Simulation summary

Task: estimate the MACE-MPA-0 (machine-learned potential) result for MgScZr intermetallic (No. 129).
Answer: bulk modulus 48 GPa

Task: estimate the HSE result for Ba2LaAu (P4/mmm).
Answer: bulk modulus 21 GPa

Task: estimate the GGA-PBEsol result for NbW<sub>3</sub> intermetallic (No. 71).
Answer: bulk modulus 288 GPa

Task: estimate the PET-OMAD-S (machine-learned potential) result for SrCa2AuN (P4/mmm).
Answer: bulk modulus 52 GPa